| formula | case | method | remark | soft-mode fraction of the ionic dielectric constant along a | proportion of the ionic dielectric response along b arising from the soft phonon | ratio of the soft-mode dielectric strength to the ionic permittivity along c |
|---|---|---|---|---|---|---|
| (Pb + Ta)-doped rutile TiO2 (16-f.u. cell, Ti sites substituted with 1 Pb and 2 Ta) | lowest-energy configuration found, relaxed to zero stress, space group P1, parent rutile axes with a ≤ b | GGA-PBEsol | the same calculation in r2SCAN+rVV10 missed its lab check; the rutile cell can't hold a distortion that may lower it; the cell is polar, so this may be a frozen ferroelectric's response; the gap is narrow, which makes responses unsure; undoped rutile TiO2 comes out much too soft | 0.44 | 0.36 | 0.49 |